First-principles data

1. MgIn2 (I4/mmm): DFT (LDA) average DOS within approximately ±0.2 eV of the Fermi level 0.426 states/eV per atom, Fermi-surface average of v_F 11.22 10⁵ m/s
2. Co3PtNi2 (P3m1, trigonal): DFT (PBEsol) average DOS within approximately ±0.2 eV of the Fermi level 1.157 states/eV per atom, spin polarisation in the vicinity of the Fermi level -71.05 %, maximum local spin moment 1.745 μB, local orbital moment on the most magnetic species 0.081 μB
3. MgZnIn2 (R-3m, rhombohedral): DFT (r2SCAN) (remark: doubtful: the k-mesh, or the interpolation on it, may be too coarse) average DOS within approximately ±0.2 eV of the Fermi level 0.297 states/eV per atom
4. FeAlSi2 (Cmcm, orthorhombic), under uniaxial strain of +4.5% in the [001] direction, other dimensions fixed: DFT (r2SCAN) average DOS within approximately ±0.2 eV of the Fermi level 0.351 states/eV per atom, total energy per atom referenced to zero strain 22.45 meV/atom, σ (uniaxial, tension positive) 12.11 GPa